Simulation summary

NO adsorbed on Mo(110) with a precoverage of 10.7 CO nm⁻², 1.12 nm² cell
functional: rev-vdW-DF2
shortest bond from adsorbate N to surface Mo: 2.00 Å
shortest bond from adsorbate O to surface Mo: 2.06 Å
N-O bond length within the adsorbate: 1.43 Å

HfO2 + 6.25 at.% Er (cation basis), orthorhombic Pbca, antipolar, with 1.56% of O sites empty to balance the dopant charge, clamped to the polar phase's (001) plane at 0% biaxial strain, in its own lowest orientation, one quasi-random Hf30Er2O63 cell
functional: r2SCAN+rVV10
remark: not checked against measurements
shortest edge of the pseudocubic cell: 5.032 Å
middle edge of the pseudocubic cell: 5.060 Å
longest edge of the pseudocubic cell: 5.244 Å

indium zinc oxide (amorphous, 5 In per 1 Zn), O atom (neighbours In at 2.10 Å (which has 5 O), Zn at 2.10 Å (4 O), In at 2.11 Å (6 O), In at 2.40 Å (6 O); 3.01 Å from the defect) at an O vacancy holding one H (charge +1; as H on metal; the missing O was bonded to 4 In; nearest metals In at 2.0 Å, In at 2.4 Å, In at 2.5 Å, In at 2.7 Å and Zn at 3.1 Å)
functional: r2SCAN
remark: not checked against measurements; a learned potential made the glass; without the cell's charged background, about 0.2 eV higher per unit of positive charge; with the core hole its sign may differ
initial-state O 1s binding-energy shift (relative to its element's mean in the defect-free film): 0.30 eV
initial-state O 1s binding-energy shift (relative to the same atom without the defect): 0.45 eV

otherwise H-covered Si(001)-2×1, reaction B(CH3)3(g) → B(CH3)2* + CH3* (dissociative adsorption) at neighbouring atoms of two dimers in one row (bare Si and bare Si), 2.36 nm² cell
functional: rev-vdW-DF2//r2SCAN+rVV10
remark: not checked against measurements
adsorption energy before reaction (negative if bound): -0.72 eV
reaction energy (from the separated reactants to the product): -2.29 eV

polar orthorhombic ZrO2 (space group Pca2_1) with 3.12% of the cations replaced by Al and 3.12% by V, stress-free, one quasi-random Zr30AlVO64 cell, uniform polarization reversal through the tetragonal structure
functional: PBEsol
remark: the same calculation in r2SCAN+rVV10 missed its lab check; real films switch at far lower fields
intrinsic coercive field from the path's steepest slope (forward): 7.7 MV/cm
intrinsic coercive field from the path's steepest slope (backward): 6.7 MV/cm

HF2⁻-induced splitting of MoO2(OH)-OMoO2OH (MoO3 model cluster) at its Mo–O bond under aqueous conditions, no further explicit waters, etchant at 1 mol/L, a path on which the metal first binds the new group
functional: B3LYP-D4/C-PCM
remark: this method missed its lab check; another path, with a much lower barrier, may be taken instead; the metal has fewer neighbors than in many solids, so may react far more easily than its film; the metal may hold too few waters; with so few waters the barrier may be far off; ωB97M-V's barriers on metals are below measured ones; forms with a further bridge, which can be much lower, were left out
Gibbs energy rise at 25 °C (between the two points that set ωB97M-V's barrier): 19.7 kJ/mol

(110) surface of germanium with every outermost atom terminated by a single hydrogen atom, etch step Cl2(g) → Cl (on a further Ge) + Cl (on the site's own Ge), with the surface's Ge-Ge and Ge-Ge parted, and Ge-H formed (the first reaction of Cl2 near the Ge-Ge chain bond of (*Ge)(*GeH)2GeH), 1.36 nm² cell
functional: transition-state theory on RPBE//r2SCAN+rVV10
remark: r2SCAN+rVV10 missed its lab check on barriers; a lower path may exist; another bond may react more easily
log10 of the rate of crossing the barrier in s⁻¹ (from the gas at 1 Torr, per free site, 25 °C): -8.2
log10 of the rate of crossing the barrier in s⁻¹ (from the gas at 1 Torr, per free site, 250 °C): -3.1
log10 of the rate of crossing the barrier in s⁻¹ (from the gas at 1 Torr, per free site, 600 °C): -0.3

the reaction Si3H8* → SiH3SiH2* + SiH3* on Ni/Si-terminated NiSi(111) precovered with 1.9 Me-amd per nm², 1.54 nm² cell, Me-amd: N,N'-dimethylacetamidinate
functional: harmonic transition-state theory on rev-vdW-DF2
remark: this method missed its lab check on clean surfaces' barriers; the layer rearranges into a higher form than its reference, and a lower one may exist; an adsorbed state may be short-lived; it may split as it lands; the search may have missed a lower arrangement of the layer; the barrier may be far too high, as the top wasn't joined to the reactant; no saddle, as the path falls straight to the products
log10 of the forward rate constant in s⁻¹ (200 °C): 6.6
log10 of the forward rate constant in s⁻¹ (300 °C): 7.4
log10 of the forward rate constant in s⁻¹ (400 °C): 8.1

polar orthorhombic ZrO2 (space group Pca2_1) with 6.25% of the cations replaced by Y and 6.25% by Nb, (001) film at +2% biaxial strain, one quasi-random Zr28Y2Nb2O64 cell, uniform polarization reversal through the tetragonal structure
functional: r2SCAN+rVV10
remark: not checked against measurements; the path passes a structure below both polar states; the band's highest image may be no saddle; the tetragonal structure is no minimum here, so the path may pass by others
switching barrier: 23.4 meV per formula unit

ZnSe (space group #216), In_Zn substitutional defect at a 30° Shockley partial with Se core, Burgers vector 1/6⟨112⟩, line along ⟨110⟩, glide plane (111), lowest core structure found, one defect per 16.0 Å of line
functional: dielectric-dependent r2SCAN hybrid on r2SCAN geometries
remark: the same calculation in r2SCAN missed its lab check in Si; includes the potential of a charged line, which depends on the cell
binding energy to the dislocation (positive if they attract, charge +1): 0.90 eV

the reaction CH2C(O)CHC(O)O* + O* → CHC(O)CHC(O)O* + OH* on Pt(111)
functional: optB88-vdW//rev-vdW-DF2
remark: not checked against measurements
reaction energy (each species adsorbed separately): 0.39 eV

TiO2 (space group #141), anatase structure, in shear on (001) along [010], other stresses relaxed
functional: r2SCAN
volume change (at 1.4% shear strain): 0.0 %
volume change (at 3.5% shear strain): -0.1 %
volume change (at 7% shear strain): -0.1 %
volume change (at 10.5% shear strain): -0.3 %
volume change (at 14% shear strain): -0.5 %
volume change (at 17.5% shear strain): -1.0 %